trigonal K₃H [P3̄m1, #164] | r²SCAN+rVV10 | mean atomic volume 45.4 Å³ per atom
rhombohedral Ta₃Sb₂ [R3̄m, #166] | r2SCAN | E_form -0.09 eV/atom
cubic Li₄Cu₃AlP₄ [P4̄3m, #215] | r²SCAN, for the best-conducting or the mean polarisation | first plasmon energy E_p (best-conducting or mean polarisation) 1.85 eV
chalcopyrite magnesium silicon phosphide [I4̄2d, #122] | LDA | 1/α at 30.4 nm (TDDFT) 286.3 nm | 1/α at 58.4 nm (TDDFT) 44.3 nm | reflectivity at 30.4 nm (TDDFT) 0.11 % | reflectivity at 58.4 nm (TDDFT) 4.6 % | ratio of the absorption depth at 30.4 nm to that at 58.4 nm 6.5
orthorhombic Pd₃B [Pnma, #62] | r2SCAN | magnetic moment per atom 0.00 μ_B/atom
NiPdZn2 [P4/mmm] | PBEsol | resistivity of a square wire of width 8 nm at 300 K 10.7 μΩ·cm
hexagonal CdTlSb [P6₃/mmc, #194] | r²SCAN+rVV10 | ρ_calc 8.09 g/cm3 | E_hull (compound itself excluded from the hull) 61 meV atom⁻¹ | cohesive energy 2.20 eV/atom | density of states at the Fermi energy 0.025 per eV per atom
hexagonal Li₃Ir₂Pd [P6̄m2, #187] | PBEsol | phonon contribution to the resistivity at T = 300 K along the best-conducting axis, including spin-orbit effects 6.49 μΩ·cm | electrical resistivity anisotropy ratio (max/min) including spin-orbit coupling 88.62 | phonon contribution to the resistivity at 77 K (Ziman formula, spin-orbit effects included) 1.63 μΩ·cm | relative temperature coefficient of the electron-phonon resistivity, d(ln ρ)/dT, at 300 K with spin-orbit coupling (SOC) 0.36 % per K | Drude relaxation time at 300 K with spin-orbit coupling 15.9 fs | plasma frequency (PBEsol+SOC) 5.64 eV